{"formula": "X2-scandium oxyorthosilicate", "xc": "r2SCAN0", "ΔE_f [eV/atom]": -3.65}
{"formula": "MgNi3O8Zn", "sg": "R3m", "xc": "r2SCAN+U", "ΔE_f [eV/atom]": -1.17}
{"formula": "Ge7Ir3", "sg": "Im-3m", "xc": "PBEsol", "ΔE_f [eV/atom]": -0.32}
{"formula": "Tl2Ba3O6", "sg": "I4/mmm", "xc": "r2SCAN", "ΔE_f [eV/atom]": -1.94}